DFT results

Formula  Space group  Functional  Remark  Result
wurtzite Si0.5Ge0.5  -  GFN1-xTB (tight binding)  -  cell volume per atom 23.2 Å^3/atom
La-Ag compound La2Ag17  R-3m  rev-vdW-DF2  doubtful: it includes the strain energy of another functional's geometry  formation energy from the elements -0.09 eV/atom